Simulation summary

Ta2Mo (space group P4/mmm) was studied in HSE03, where its computed band-gap energy equals 0.00 eV.

Ti4VMo3C4 (space group R3m) was studied in DFT (PBEsol), where its computed band-gap energy equals 0.00 eV.